Calculated properties

Task: estimate the HSE12 result for Ba₂Au₃Ga (Pmm2) (remark: without LO-TO splitting).
Answer: top optical phonon 171 cm-1

Q: What does r2SCAN+SOC give for NbCr₂C₂ (R3̄m)?
A: The volume is 10.5 Å³/atom.

Task: estimate the GGA-PBEsol result for Li2BaSbP (I4mm) (remark: doubtful: the cell is unstable against strain in DFT).
Answer: elastic constant C44 36.92 GPa, Poisson's ratio (Hill average) 0.174, longitudinal speed of sound in a polycrystal 4.311 km/s, transverse speed of sound in a polycrystal 2.708 km/s and elastic Debye temperature 313.5 K

Task: estimate the r²SCAN result for CsHSe (R3m).
Answer: bulk modulus 10 GPa